Simulation summary

OH-terminated α-cristobalite SiO2(101) bearing 4.9 single Si–OH groups per square nanometer, Mo atom (in CH3Cl3Mo; bonded to C and 3 Cl, and to O of the surface) of the adsorbed product of the step O-MoCl4* + AlMe3 → O-MoMeCl3* + AlMe2Cl (earlier: MoCl5 binds at O-H and loses Cl as HCl), coverage 0.61 per nm²; PBEsol ΔSCF on r2SCAN+rVV10 geometries (remark: not checked against measurements; the product may have lower forms; about the mean of a spin-split line; functionals disagree widely; less sure for a transition metal in a compound); core-level Mo 3d5/2 binding-energy shift (relative to Mo bonded to 6 C in gaseous hexacarbonylmolybdenum) 2.67 eV
Σ99 (771)[1-10] symmetric tilt grain boundary in diamond-cubic Ge; HSE06 hybrid DFT (remark: not checked against measurements; a lower structure may exist; may depend on the cell's size); work of separation, W_sep 2.03 J m⁻²
Cu (Fm-3m), in shear on (001) along [110], other stresses relaxed; r2SCAN meta-GGA (remark: past the first instability in r2SCAN); volume strain εV under 17.5% applied shear strain 2.2 %; volume strain εV under 21% applied shear strain 2.9 %; volume strain εV under 24.5% applied shear strain 3.6 %; volume strain εV under 28% applied shear strain 4.3 %
gas-phase ion-pair formation e⁻ + P(OEt)3 → P(OEt)2⁺ + OEt⁻ + e⁻; r2SCAN-D4//ωB97X-D3(BJ) (remark: not checked against measurements); thermodynamic energy threshold E_thr at 0 K 8.44 eV
the gas-phase dissociation CH2OH⁻ → HOCH + H⁻, parent molecule: hydroxymethyl radical; ωB97M-V//ωB97X-D3(BJ) (remark: not checked against measurements; the ion is at best metastable); fragmentation energy at 0 K 2.46 eV
gas-phase ion-pair formation e⁻ + SiH2Me2 → SiHMe2⁺ + H⁻ + e⁻; r2SCAN-D4//ωB97X-D3(BJ) (remark: not checked against measurements); thermodynamic energy threshold E_thr at 0 K 9.93 eV
amorphous phase of In-Ga-Zn-O with 5:1:6 cation stoichiometry, Ga atom (bonded to 5 O; 3.66 Å from the defect) at an O vacancy holding one H (charge -1; as H on metal; the missing O was bonded to 1 In and 3 Zn; nearest metals Zn at 1.6 Å, Zn at 1.8 Å, In at 2.0 Å, Zn at 2.2 Å and Zn at 3.1 Å); r2SCAN meta-GGA (remark: not checked against measurements; a learned potential made the glass; it may ionize in a larger cell; metals trap two of the electrons, and in HSE06 such forms are almost never as stable as charge +1; without the cell's charged background, about 0.2 eV higher per unit of positive charge; with the core hole its sign may differ); initial-state Ga 1s binding energy relative to the average for gallium in the defect-free film -0.07 eV; Ga 1s BE shift (initial state only, same atom, defective minus pristine) -0.11 eV
fluorinated monoclinic HfO2(001), with 7.6 bridging F per nm², recoil ejection of Hf from the surface, kick along the outward normal to the Hf atom, which has 4 Hf-O and 2 Hf-F bonds to the surface and lies 1.13 Å below the highest atom, 1.06 nm² cell at 0 K, one trajectory after a recoil of 17.35 eV; r2SCAN molecular dynamics (remark: may be off, as the trajectory didn't conserve energy well); atomic-sphere magnetic moment of the Hf at t = 13.72 fs 0.00 μ_B; atomic-sphere magnetic moment of the Hf at t = 25.44 fs 0.00 μ_B; atomic-sphere magnetic moment of the Hf at t = 41.09 fs 0.00 μ_B; atomic-sphere magnetic moment of the Hf at t = 58.63 fs 0.00 μ_B; atomic-sphere magnetic moment of the Hf at t = 76.63 fs 0.00 μ_B; atomic-sphere magnetic moment of the Hf at t = 103.55 fs 0.00 μ_B
W (Im-3m), He migration by the interstitial mechanism; r2SCAN + harmonic transition-state theory (remark: not checked against measurements; rough, as the barrier is comparable to kT; most of the impurity would be trapped at vacancies, so a measured diffusivity would be lower); log10 diffusivity (m²/s, T = 100 °C) -8.2; log10 diffusivity (m²/s, T = 400 °C) -7.8; log10 diffusivity (m²/s, T = 800 °C) -7.5; Arrhenius activation energy Ea of diffusion at 400 °C 0.08 eV; common logarithm of the diffusion frequency factor D₀ in m²/s at 400 °C -7.2
BN (boron nitride) (F-43m), As_B, charge +1, 1 unpaired electron, no free-carrier scattering, 1e20 defects/cm³; PBEsol (partly with r2SCAN force constants) + T-matrix and Boltzmann transport (remark: the same calculation in r2SCAN missed its lab check on dopants that give free carriers; the defect's scattering is probably a little low; leaves out scattering by the defect's spin or reorientation; from a small supercell, whose images affect the defect strongly); average inverse phonon lifetime due to defects at 3 THz 1.1 ns⁻¹; average inverse phonon lifetime due to defects at 4 THz 4.5 ns⁻¹; average inverse phonon lifetime due to defects at 6 THz 89 ns⁻¹; average inverse phonon lifetime due to defects at 8 THz 520 ns⁻¹; average inverse phonon lifetime due to defects at 12 THz 110 ns⁻¹; average inverse phonon lifetime due to defects at 16 THz 130 ns⁻¹
bare (100)-oriented silicon surface with asymmetric dimers in a primitive (2×2) pattern, B atom (in BCl2; bonded to 2 Cl, and to Si of the surface) of reacted BCl3 (split into BCl2 (on Si) and Cl (on Si)), coverage 0.85 per nm²; PBEsol ΔSCF on r2SCAN+rVV10 geometries (remark: its lab check passed, but had no case like this; other products may be lower; less sure, as electrons probably drifted into a level that the hole pulls down); B 1s core-level binding energy (CLBE, from the surface's pre-adsorption vacuum level, aligned to one measured peak) 196.21 eV
monoclinic gallium sesquioxide, Ce_Ga, on the 4i site with 6 O neighbours at a mean 2.00 Å; DD-RSH-CAM (remark: not checked against measurements); E_ZPL (hole capture, initial charge 0) 4.37 eV; relaxation energy E_rel (hole capture, initial charge 0) 1.28 eV; average phonon energy for hole capture in charge state 0 74 meV; HR factor S, lower limit (h⁺ capture, charge state 0) 17.2; classical barrier ΔEb for non-radiative hole capture in the 0 charge state 1.86 eV; photoluminescence peak energy for radiative recombination of a valence-band hole with the defect in charge state 0 3.09 eV
the gas-phase dissociative electron attachment e⁻ + GeH3(OMe) → GeH2(OMe) + H⁻; r2SCAN-D4//ωB97X-D3(BJ) (remark: not checked against measurements); thermodynamic energy threshold E_thr at 0 K 2.69 eV
NiCp2 adsorbed on bare C54-TiSi2(001), coverage 0.64 per nm², intact; r2SCAN+rVV10 (remark: partly dissociated, with a bond stretched by over 18%; the thin slab distorts; the surface is metastable, as it has a lower form; a bond of the surface opens); largest change in carbon-hydrogen bond length on adsorption 0.032 Å
clean (100)-oriented TiN surface, O atom (bonded to C, and to Ti of the surface) of intact adsorbed acetone, coverage 0.86 per nm²; r2SCAN ΔSCF on r2SCAN+rVV10 geometries (remark: not checked against measurements); core-level O 1s binding-energy shift (relative to O bonded to C in gaseous acetone, after adding the adsorbate-free surface's work function) -4.60 eV; initial-state part of the O 1s shift (relative to O bonded to C in gaseous acetone, after adding the adsorbate-free surface's work function) -0.95 eV; final-state (screening) part of the O 1s shift (relative to O bonded to C in gaseous acetone, after adding the adsorbate-free surface's work function) -3.65 eV
model Ru native oxide: disordered RuO2 overlayer on Ru(0001), 3.8 OH per nm², reaction Ru(tmm)(CO)3 → Ru(tmm)(CO)2* + CO (Ru(tmm)(CO)3 = tricarbonyl(trimethylenemethane)ruthenium) at a full inhibitor layer of acetic acid (bound by AcOH + OH* → C2H3O2* + H2O; 3.8 per nm²), 1.57 nm² cell, gas at 10 Pa; transition-state theory on optB88-vdW//r2SCAN+rVV10 (remark: not checked against measurements; from a constrained structure, not a true saddle; its electronic state is in doubt; one patch of a glass that a learned potential made; the true top may be higher; with estimated vibrations); Arrhenius parameter Ea for the rate constant from the adsorbed state at 250 °C 1.71 eV; log10 k_fwd (k_fwd in s⁻¹, adsorbed reactant) at 250 °C -4.0; log10 of the reaction probability per surface collision at 250 °C -12.9
adsorbate-free Mo(110) surface, ordered monolayer of the phosphonic acid C6H6F9O3P (R-PO(OH)2 → RPO3H* + ½ H2, R = 1H,1H,2H,2H-perfluorohexyl), 2.86 molecules per nm², 1 per cell; r2SCAN+rVV10 on rev-vdW-DF2 geometries (remark: this kind of calculation missed its lab check; such changes were mostly too negative); work function change upon coating -0.84 eV
hydrolysis of the Si–N bond in the SiCN cluster model Si(NH2)3-NHCH3 by H2O in aqueous solution, 3 further explicit waters, in pure water, associative path; ωB97M-V/SMD//B3LYP-D4 (remark: this method missed its lab check; ωB97M-V's Si-N barriers are far below those from measured etch rates); Gibbs free energy barrier at 25 °C (largest rise from the reactants or any preceding minimum) 63.3 kJ mol⁻¹; log10 of the per-bond transition state theory rate in s⁻¹ at 25 °C in pure H2O 1.7
the gas-phase dissociative ionization e⁻ + NbO(OMe)3 → NbO(OMe)2⁺ + OCH3 + 2 e⁻; PBE0-D3(BJ)//ωB97X-D3(BJ) (remark: not checked against measurements); thermodynamic energy threshold E_thr at 0 K 11.53 eV
gaseous Nb(SiCl3)Cl4; ωB97X-D3(BJ); electric dipole moment 0.85 D
the gas-phase dissociative ionization e⁻ + Fe(O2CH) → Fe + O2CH⁺ (rearranged) + 2 e⁻; B2GP-PLYP-D3(BJ)//ωB97X-D3(BJ) (remark: not checked against measurements; a ground state's spin is unsure); thermodynamic energy threshold E_thr at 0 K 11.18 eV
Ir1 Ta1 (Pmma), r2SCAN structure, axes b < c < a; r2SCAN meta-GGA; areal ballistic conductance for transport normal to the (001) plane 0.719 ×10¹⁵ S/m²; areal ballistic conductance for transport normal to the (100) plane 0.640 ×10¹⁵ S/m²; areal ballistic conductance for transport normal to the (010) plane 0.954 ×10¹⁵ S/m²; areal ballistic conductance for transport normal to the (110) plane 0.955 ×10¹⁵ S/m²; areal ballistic conductance for transport normal to the (101) plane 0.723 ×10¹⁵ S/m²; areal ballistic conductance for transport normal to the (011) plane 0.958 ×10¹⁵ S/m²
Al7 B1 N8 (Cm), Sb_B, an ordered alloy; HSE06 hybrid DFT (remark: this charge state isn't settled); shortest Sb–N bond length, q = +2 1.97 Å; Sb dopant offset from the lattice site at q = +2 0.09 Å; shortest Sb–N bond length, q = 0 2.07 Å; Sb dopant offset from the lattice site at q = 0 0.13 Å; shortest Sb–N bond length, q = -2 2.12 Å; Sb dopant offset from the lattice site at q = -2 0.24 Å
aqueous cleavage of the Si-H bond of Si(SiH3)3-H (a cluster model of silicon) by HF with HCl, 3 further explicit waters, etchant at 1 mol/L, its parts already together, direct path with no adduct; DLPNO-CCSD(T)/CBS//B3LYP-D4 plus ωB97M-V/SMD solvation (remark: this method missed its lab check); Gibbs free energy barrier at 25 °C (largest rise from the reactants or any preceding minimum) 102.8 kJ mol⁻¹; log10 of the reaction rate per bond in 1/s from the Eyring equation at 25 °C with the preassociated etchant complex at 1 M -5.2
AbA AbA-stacked WS2 bilayer at 0° twist, at -2% biaxial strain, sites lettered from the bottom, anions in capitals; rev-vdW-DF2 (remark: not checked against measurements; sensitive to the choice of valence shells); ΔE_tot w.r.t. AbA BcB stacking 63.41 meV per unit cell; interlayer spacing d (between the facing atomic planes) 3.643 Å
ZrN (zirconium(III) nitride) (Fm-3m), Zn_Zr, rich limits set by the pure elements or spontaneous vacancies, ignoring other compounds; RPBE on r2SCAN geometries (remark: not checked against measurements); solution energy of Zn under Zr-rich conditions, relative to bulk Zn 3.19 eV; solution energy of Zn under N-rich conditions, relative to bulk Zn 1.22 eV
MoO2Cl on (110)-oriented tetragonal MoSi2 with a mixed Mo/Si terminating layer; rev-vdW-DF2; minimum bond length from adsorbed-species molybdenum to surface silicon 2.40 Å; shortest bond from adsorbate Mo to surface Mo 2.94 Å; minimum bond length from adsorbed-species chlorine to surface molybdenum 2.92 Å; minimum bond length from adsorbed-species oxygen to surface molybdenum 2.13 Å; intramolecular Mo–Cl bond length of the adsorbed species 2.43 Å; intramolecular Mo–O bond length of the adsorbed species 1.84 Å
InP (indium monophosphide), As_In, neutral, 1e20 defects/cm³; PBEsol (partly with r2SCAN force constants) + T-matrix and Boltzmann transport (remark: the same calculation in r2SCAN missed its lab check; from a small supercell, whose images affect the defect strongly); lattice thermal conductivity at 300 K with defect scattering from the mass difference only 39.4 W/m-K; κ_lat at 300 K with the defect modeled as a pure force-constant perturbation 16.4 W/m-K
Al2 Ni1 Y1 (Cmcm), r2SCAN structure, axes a < c < b; r2SCAN meta-GGA; ρ₀λ product along a (constant mean free path approximation) 12.1 ×10⁻¹⁶ Ω m²; resistivity–mean free path product for transport along b, constant-λ approximation 19.8 ×10⁻¹⁶ Ω m²; resistivity–mean free path product for transport along c, constant-λ approximation 26.8 ×10⁻¹⁶ Ω m²; resistivity-mean free path product ρλ in the constant-λ approximation (from the orientationally averaged conductivity) 17.6 ×10⁻¹⁶ Ω m²
gas-phase reaction P(CF3)Cl2 → PCl2 + CF3; PBE0-D3(BJ); bond dissociation enthalpy, ΔH_298 248.2 kJ mol⁻¹; reaction entropy at 298 K and 1 bar 183 J/(mol K)
wurtzite CoO(0001) with 5.7 bridging OH per nm² (a model of cobalt's native oxide), MoCl5 adsorbed on a full inhibitor layer of acetic acid (bound by AcOH + OH* → C2H3O2* + H2O; 5.7 per nm²), 1.40 nm² cell, gas at 10 Pa; transition-state theory on rev-vdW-DF2//r2SCAN+rVV10 (remark: not checked against measurements; its electronic state is in doubt; the adsorbed precursor is ionized, so this holds only at about one per cell; this method nearly closes the oxide's gap; with estimated vibrations); log10 θ_mol,eq (fractional, non-reactive) at 400 °C -6.6
Ir(111) with 3.9×10¹⁴ O/cm² on its terrace, etch step *IrO + *O → IrO2(g) (the Ir is an adatom, and takes O from the terrace), 1.02 nm² cell; RPBE//r2SCAN+rVV10 (remark: not checked against measurements; the open-shell product is less sure); ΔE_rxn (to separated products) 2.43 eV; ΔE_des of the gaseous product 2.17 eV